First-principles data

CoPd (Cmcm), (130) surface; DFT-r2SCAN; work function φ: 4.69 eV
tetragonal IrMn2 (I4_1/amd, no. 141), (118) surface plane; DFT-r2SCAN; work function φ: 4.60 eV
hexagonal HfN (P6_3/mmc, no. 194), (10-12) surface plane; DFT-r2SCAN; work function φ: 3.59 eV; vs lab value: HfN (Fm-3m): work function 3.7 eV
tetragonal Pd2CoMn3 (P4/mmm, no. 123), (103) surface plane; DFT-r2SCAN; work function φ: 4.31 eV